First-principles data

hollow-site C adatom dangling bond backed by three Si near the SiO2/4H-SiC interface on the polar faces (model 3), 0.5 Å into the amorphous SiO2 from interface 1, the Si face, (0001), of 4H-SiC against SiO2, total charge 0, reaction: C• + H2 → C-H + H by r²SCAN (remark: one path at one site in one model; the same calculation in HSE06 missed its lab check) => apparent activation energy relative to the separated neutral dangling bond and gas-phase H2 0.44 eV, asymptotic reaction energy (separated reactants to separated products) 0.00 eV